We ran DFT-HSE06 on vanadium (V, which isn't a vacancy) on Al's site in luzonite Ga3AlAs4 (space group P-43m) (an ordered alloy) and found that its distance from the V atom to its nearest neighbour, As (charge -1) is 2.49 Å and its displacement of the V atom from the lattice site (charge -1) is 0.15 Å.